Simulation summary

At the HISS level, an O vacancy with added N near the Al2SiO5/GaN(0001) interface (interface 1, GaN (0001) (Ga face)/amorphous Al2SiO5, d = 0.8 Å into the Al2SiO5) (remark: one site in one model; the same calculation in HSE06 missed its lab check) shows a (+2/0) charge transition level above the VBM of GaN of 1.57 eV and a (0/-1) charge transition level above the VBM of GaN of 2.65 eV.